Calculated properties

## CeO (001) surface (Fm-3m, no. 225), 7.4 Å film
PBEsol results
surface formation energy: 1.28 J/m2

## YScCSe (P63mc), (11-20) surface, 3.6 Å film
r2SCAN results
surface formation energy: 1.02 J/m2